* hexagonal BaAg₅ (P6/mmm, no. 191): r²SCAN + SOC (remark: not checked against measurements) combined area of the spin-up and spin-down Fermi surfaces 20.7 Å⁻², average Fermi velocity 7.73 ×10⁵ m/s, Fermi-level DOS per atom 0.603 states/(eV atom)
* gas-phase dissociative electron attachment e⁻ + Co(EtCp) → Co + EtCp⁻: PBE0-D3(BJ)//ωB97X-D3(BJ) (remark: not checked against measurements) thermochemical reaction threshold ΔE(0 K) 1.08 eV
* HfBr₄-adsorbed hydroxylated anatase TiO₂ (001) surface, 4.7 terminal OH groups/nm², coverage 0.78 per nm², intact: ωB97M-V//r²SCAN+rVV10 (remark: not checked against measurements; distant slab atoms move, so it may depend on the cell's size; the real surface's reconstruction is left out) adsorption energy (negative if bound) -1.97 eV
* Cl on O's site in amorphous InGaZnO4 (cooled at 3 K/ps): r2SCAN (remark: a learned potential made the glass; not checked against measurements; some of its traps are shallow in r2SCAN, and may ionise in a larger cell) transition energy E(+1/-1), standard deviation over sites 0.10 eV
* antipolar orthorhombic (Pbca) Hf0.5Zr0.5O2 with Gd on 6.25% of the cation sites and compensating vacancies on 1.56% of the O sites, clamped to the polar phase's (111) plane at +3% biaxial strain, in its own lowest orientation, one quasi-random Hf15Zr15Gd2O63 cell: r²SCAN+rVV10 (remark: not checked against measurements) smallest pseudocubic lattice constant 5.129 Å, middle pseudocubic lattice parameter 5.132 Å, longest pseudocubic lattice parameter 5.310 Å
* amorphous InGaZnO_x (In/Ga/Zn molar ratio 5/1/6), O atom (bonded to 2 In and 2 Zn; 2.89 Å from the defect) at interstitial H (charge -1; as a hydroxyl; nearest metals Zn at 2.4 Å, Zn at 2.5 Å, In at 2.7 Å, Zn at 2.9 Å and Zn at 3.3 Å): r2SCAN (remark: not checked against measurements; a learned potential made the glass; it may ionize in a larger cell; metals trap two of the electrons, and in HSE06 such forms are almost never as stable as charge +1; without the cell's charged background, about 0.2 eV higher per unit of positive charge; with the core hole its sign may differ) initial-state chemical shift of the O 1s binding energy from its mean in the defect-free film 0.53 eV, initial-state oxygen 1s core-electron binding energy minus that of the same atom without the defect -0.16 eV
* F/Mo(100) with 20.2 F atoms nm⁻² adsorbed on the originally clean surface, removal of one surface atom as MoF6(g), 0.79 nm² cell: r²SCAN+rVV10 (remark: not checked against measurements; a rebuilt layer, which a real surface needn't reach; an upper bound; r2SCAN+rVV10's magnetism here may be an artefact) lowest removal energy found among the sites, with any ligands supplied by the surface 2.37 eV
* amorphous In-Zn oxide (In:Zn = 1:2), 84 O atoms, defect-free, quenched sample 1: r²SCAN with semicore states (remark: such values missed their lab check; a learned potential made the glass) average magnitude of the ¹⁷O quadrupole coupling constant C_Q over all O atoms 2.49 MHz, average absolute nuclear quadrupole coupling constant (C_Q) of ¹⁷O for the 9 sites with 3-fold metal coordination 3.95 MHz, average absolute nuclear quadrupole coupling constant (C_Q) of ¹⁷O for the 72 sites with 4-fold metal coordination 2.31 MHz, average absolute nuclear quadrupole coupling constant (C_Q) of ¹⁷O for the 3 sites with 5-fold metal coordination 2.51 MHz
* 4H-SiC (P63mc), Ca on C's site, 4H polytype, hexagonal (h) C site, charge -1, 1 unpaired electron, Ca relaxed off the site, no free-carrier scattering, averaged over directions: r²SCAN + T-matrix and Boltzmann transport (remark: this method missed its lab check on dopants that give free carriers; the defect's scattering is probably a little low; leaves out scattering by the defect's spin or reorientation; rough, as an atom is too loosely held to be harmonic; its structure depends on the supercell's size) phononic thermal conductivity at room temperature with 1 × 10¹⁷ defects per cubic centimeter 427 W/(m·K), lattice thermal conductivity at room temperature for a defect concentration of 1 × 10¹⁸ cm⁻³ 411 W/(m·K), κ_lat(300 K) at a defect concentration of 1×10¹⁹ cm⁻³ 315 W/(m·K), lattice contribution to the thermal conductivity at room temperature with 1 × 10²⁰ defects per cm³ 145 W/(m·K)
* amorphous InGaZnO_x (In/Ga/Zn molar ratio 3/1/1), In atom (bonded to 5 O; 3.54 Å from the defect) at an O vacancy (charge +2; the missing O was bonded to 2 In and 2 Zn; nearest metals In at 2.2 Å, In at 2.3 Å, Zn at 2.4 Å, Zn at 2.8 Å and Zn at 3.0 Å): HSE06 on r²SCAN geometries (remark: such values missed their lab check, which had only other elements; a learned potential made the glass) QCC C_Q for In-115 -130 MHz
* gas-phase proton-transfer reaction TaBr₅ + N₂H₄ → Ta(NH₂NH)Br₄ + HBr: ωB97M-V//ωB97X-D3(BJ) (remark: this method missed its lab check on transition metals' reaction enthalpies) enthalpy change of the reaction at 298 K -39.7 kJ mol⁻¹, Gibbs free energy of the products relative to the reactants at 100 °C and 1 bar -32.6 kJ mol⁻¹, Gibbs free energy of the products relative to the reactants at 200 °C and 1 bar -31.2 kJ mol⁻¹, Gibbs free energy of the products relative to the reactants at 300 °C and 1 bar -30.1 kJ mol⁻¹, Gibbs free energy of the products relative to the reactants at 400 °C and 1 bar -29.1 kJ mol⁻¹
* the gas-phase reaction Si2Cl6 + H2O → SiCl3(OH) + SiHCl3: CCSD(T)//PBE0-D3(BJ) (remark: not checked against measurements; the barrier from the reactants' complex may be much higher) enthalpy of activation at 298 K (one step, relative to separated reactants) 159.6 kJ mol⁻¹